First-principles data

Ca2PtCu3Ge4 [P-4m2] / r2SCAN meta-GGA / bulk modulus: 92 GPa
barium tin telluride Ba4SnTe5 [I4/mmm] / r²SCAN+rVV10 / energy above hull: 48 meV/atom / cohesive energy: 4.19 eV/atom / density: 5.27 g/cm³ / formation energy with spin-orbit coupling: -1.692 eV/atom